4H-SiC (P63mc) with Tl on 2.78% of the Si sites (1.3×10²¹ cm⁻³), periodic array of neutral dopants, site beside 4 C (hexagonal), at the undoped r2SCAN lattice, site symmetry 3m, no spin-orbit coupling
functional: TASK on r2SCAN geometries
remark: not checked against measurements; another form is close in energy, and other methods may prefer it; its carriers are neither clearly free nor bound
ΔE on doping of the lowest split CBM level (minority spin): 0.072 eV
spectral weight carried by the lowest level split from the bottom of the conduction band, for minority spin: 80 %
doping-induced conduction-band-edge shift ΔEc for the second-lowest split component (minority spin): 0.386 eV
spectral weight of the next-to-lowest minority-spin level formed by the splitting of the bottom of the conduction band: 15 %

c-BN:S (F-43m) with S_N on 3.12% of N sites, 2.7×10²¹ cm⁻³, non-SOC calculation, ordered array of neutral impurities, host at its undoped r2SCAN lattice constants
functional: LAK on r2SCAN geometries
remark: not checked against measurements
shift with doping of the lowest-lying state of the split conduction band minimum (CBM): -0.343 eV
unfolded spectral weight of the lowest component of the split conduction band minimum: 33 %
change in energy on doping of the second-lowest level arising from the conduction band edge splitting: -0.258 eV
unfolded spectral weight of the second-lowest component of the split conduction band minimum: 66 %

F-43m AlAs with [C_As] = 1.4×10²¹ cm⁻³ (6.25% of As sites), non-SOC calculation, ordered array of neutral impurities, host at its undoped r2SCAN lattice constants
functional: DFT-r2SCAN
remark: not checked against measurements
shift with doping of the lowest-lying state of the split conduction band minimum (CBM): -0.015 eV
unfolded spectral weight of the lowest component of the split conduction band minimum: 66 %
change in energy on doping of the second-lowest level arising from the conduction band edge splitting: 0.122 eV
unfolded spectral weight of the second-lowest component of the split conduction band minimum: 25 %
shift ΔE of the third-lowest CBM-derived level upon doping: 0.691 eV
spectral weight of the third-lowest component of the split conduction band edge: 8 %

lead-doped 4H-SiC (P6_3mc) containing 1.3×10²¹ cm⁻³ of substitutional Pb_Si (2.78% of that sublattice), ordered array of neutral impurities on hexagonal (h) sites, 4 nearest-neighbor C, pure host's r2SCAN lattice, local symmetry 3m, spin-orbit coupling neglected
functional: TASK on r2SCAN geometries
remark: not checked against measurements; another form is close in energy, and other methods may prefer it
shift with doping of the lowest-lying state of the split conduction band minimum (CBM): 0.022 eV
unfolded spectral weight of the lowest component of the split conduction band minimum: 87 %
change in energy on doping of the second-lowest level arising from the conduction band edge splitting: 0.298 eV
unfolded spectral weight of the second-lowest component of the split conduction band minimum: 10 %

F-43m AlSb with [Sn_Al] = 1.1×10²¹ cm⁻³ (6.25% of Al sites), periodic dopant array, charge state q = 0, cell fixed to the undoped r2SCAN+rVV10 lattice, no SOC
functional: TASK on r2SCAN geometries
remark: not checked against measurements; the conduction band edge is ill-defined
ΔE on doping of the lowest split CBM level (minority spin): -0.389 eV
spectral weight carried by the lowest level split from the bottom of the conduction band, for minority spin: 26 %
doping-induced conduction-band-edge shift ΔEc for the second-lowest split component (minority spin): 0.032 eV
spectral weight of the next-to-lowest minority-spin level formed by the splitting of the bottom of the conduction band: 70 %

F-43m SiGe host with vanadium incorporated at 1.56% of the germanium lattice positions (3.7×10²⁰ cm⁻³), ordered alloy supercell, periodic charge-neutral doping, pristine r2SCAN lattice constants, SOC not included
functional: DFT-r2SCAN
remark: not checked against measurements
majority-spin energy shift due to doping of the lowest-lying state of the split conduction band bottom: 0.036 eV
spectral weight of the lowest-energy component of the split conduction band edge Ec for majority-spin electrons: 81 %
shift of the second-lowest majority-spin component of the split CBM relative to the undoped CBM: 0.175 eV
percentage spectral weight of the second-lowest split CBM level, majority-spin channel: 9 %

P-4m2 InAlP2 doped with 1.4×10²¹ cm⁻³ C (12.5% of the Al sites), ordered alloy, neutral dopants (periodic supercell), pristine r2SCAN lattice, site symmetry Cs, spin-orbit coupling excluded
functional: LAK on r2SCAN geometries
remark: not checked against measurements; another form is close in energy, and other methods may prefer it
ΔE on doping of the lowest split CBM level (minority spin): -0.783 eV
spectral weight carried by the lowest level split from the bottom of the conduction band, for minority spin: 13 %
doping-induced conduction-band-edge shift ΔEc for the second-lowest split component (minority spin): -0.119 eV
spectral weight of the next-to-lowest minority-spin level formed by the splitting of the bottom of the conduction band: 8 %
doping-induced shift of the third-lowest level into which the conduction band edge splits, minority spin: 0.163 eV
minority-spin weight of the third-lowest level split from the CBM: 53 %

diamond (Fd-3m) with As_C defects at a concentration of 2.8×10²¹ cm⁻³ (site fraction 1.56%), non-SOC calculation, ordered array of neutral impurities, host at its undoped r2SCAN lattice constants
functional: TASK on r2SCAN geometries
remark: not checked against measurements
shift with doping of the lowest-lying state of the split conduction band minimum (CBM): -0.311 eV
unfolded spectral weight of the lowest component of the split conduction band minimum: 51 %
change in energy on doping of the second-lowest level arising from the conduction band edge splitting: -0.099 eV
unfolded spectral weight of the second-lowest component of the split conduction band minimum: 47 %

GaAlAs2 (P-4m2) with S on 6.25% of the As sites (1.4×10²¹ cm⁻³), ordered alloy, periodic array of neutral dopants, at the undoped r2SCAN lattice, no spin-orbit coupling
functional: TASK on r2SCAN geometries
remark: not checked against measurements
shift with doping of the lowest-lying state of the split conduction band minimum (CBM): -0.237 eV
unfolded spectral weight of the lowest component of the split conduction band minimum: 48 %
change in energy on doping of the second-lowest level arising from the conduction band edge splitting: -0.094 eV
unfolded spectral weight of the second-lowest component of the split conduction band minimum: 49 %

AlN (hexagonal, P63mc) with 6.25% Sn occupancy on the Al site (3.0×10²¹ cm⁻³), non-SOC calculation, ordered array of neutral impurities, host at its undoped r2SCAN lattice constants
functional: TASK on r2SCAN geometries
remark: not checked against measurements; its carriers are neither clearly free nor bound; the conduction band edge is ill-defined
ΔE on doping of the lowest split CBM level (minority spin): -1.484 eV
spectral weight carried by the lowest level split from the bottom of the conduction band, for minority spin: 46 %
doping-induced conduction-band-edge shift ΔEc for the second-lowest split component (minority spin): 0.347 eV
spectral weight of the next-to-lowest minority-spin level formed by the splitting of the bottom of the conduction band: 40 %
doping-induced shift of the third-lowest level into which the conduction band edge splits, minority spin: 1.119 eV
minority-spin weight of the third-lowest level split from the CBM: 8 %

F-43m AlP host with tellurium incorporated at 3.12% of the phosphorus lattice positions (7.6×10²⁰ cm⁻³), non-SOC calculation, ordered array of neutral impurities, host at its undoped r2SCAN lattice constants
functional: DFT-r2SCAN
remark: not checked against measurements
shift with doping of the lowest-lying state of the split conduction band minimum (CBM): -0.197 eV
unfolded spectral weight of the lowest component of the split conduction band minimum: 33 %
change in energy on doping of the second-lowest level arising from the conduction band edge splitting: 0.012 eV
unfolded spectral weight of the second-lowest component of the split conduction band minimum: 66 %

2H-WS2 (P63/mmc) with Zr on 4.17% of the W sites (7.7×10²⁰ cm⁻³), bulk layered crystal, periodic array of neutral dopants, at the undoped r2SCAN+rVV10 lattice, no spin-orbit coupling
functional: HSE06 on r2SCAN+rVV10 geometries
remark: not checked against measurements
shift with doping of the lowest-lying state of the split conduction band minimum (CBM): -0.039 eV
unfolded spectral weight of the lowest component of the split conduction band minimum: 22 %
change in energy on doping of the second-lowest level arising from the conduction band edge splitting: 0.034 eV
unfolded spectral weight of the second-lowest component of the split conduction band minimum: 36 %
shift ΔE of the third-lowest CBM-derived level upon doping: 0.104 eV
spectral weight of the third-lowest component of the split conduction band edge: 38 %

O-substituted 3C-SiC (F-43m) at a doping level of 3.0×10²¹ atoms/cm³ (6.25% of Si lattice positions), neutral dopants in a periodic supercell, undoped r2SCAN lattice parameters, C2v site symmetry, without SOC
functional: TASK on r2SCAN geometries
remark: not checked against measurements
ΔE on doping of the lowest split CBM level (minority spin): 0.378 eV
spectral weight carried by the lowest level split from the bottom of the conduction band, for minority spin: 49 %
doping-induced conduction-band-edge shift ΔEc for the second-lowest split component (minority spin): 0.455 eV
spectral weight of the next-to-lowest minority-spin level formed by the splitting of the bottom of the conduction band: 31 %

GaSb (F-43m) with C on 6.25% of the Sb sites (1.1×10²¹ cm⁻³), periodic array of neutral dopants, at the undoped r2SCAN+rVV10 lattice, no spin-orbit coupling
functional: HSE06 on r2SCAN geometries
remark: not checked against measurements
shift with doping of the lowest-lying state of the split conduction band minimum (CBM): -0.445 eV
unfolded spectral weight of the lowest component of the split conduction band minimum: 81 %
change in energy on doping of the second-lowest level arising from the conduction band edge splitting: 1.526 eV
unfolded spectral weight of the second-lowest component of the split conduction band minimum: 10 %

Pb-doped In2O3 (Ia-3, 6.25% of In sites substituted, 1.9×10²¹ cm⁻³), periodically repeated neutral dopants, site with 6 O neighbors and point symmetry 2, r2SCAN lattice constants of the pristine host, no SOC
functional: HSE06 on r2SCAN geometries
remark: not checked against measurements; another form is close in energy, and other methods may prefer it; its carriers are neither clearly free nor bound; the conduction band edge is ill-defined
majority-spin energy shift due to doping of the lowest-lying state of the split conduction band bottom: -0.899 eV
spectral weight of the lowest-energy component of the split conduction band edge Ec for majority-spin electrons: 74 %
shift of the second-lowest majority-spin component of the split CBM relative to the undoped CBM: 1.427 eV
percentage spectral weight of the second-lowest split CBM level, majority-spin channel: 24 %

osmium-doped 2H-MoS2 (P63/mmc) at a doping level of 7.7×10²⁰ atoms/cm³ (4.17% Mo-site substitution), bulk layered crystal, periodic neutral dopants, undoped r2SCAN+rVV10 lattice, site symmetry mm2, no SOC
functional: LAK on r2SCAN+rVV10 geometries
remark: not checked against measurements
shift with doping of the lowest-lying state of the split conduction band minimum (CBM): -0.191 eV
unfolded spectral weight of the lowest component of the split conduction band minimum: 15 %
change in energy on doping of the second-lowest level arising from the conduction band edge splitting: -0.149 eV
unfolded spectral weight of the second-lowest component of the split conduction band minimum: 9 %
shift ΔE of the third-lowest CBM-derived level upon doping: -0.009 eV
spectral weight of the third-lowest component of the split conduction band edge: 60 %